{"formula": "Sr3Ir2O9", "sg": "R-3c, no. 167", "xc": "r2SCAN", "maximum local moment m_max [μ_B]": 0.93, "μ0M [T]": 0.00, "lowest energy among non-FM spin configurations, referenced to FM [meV per magnetic atom]": -92}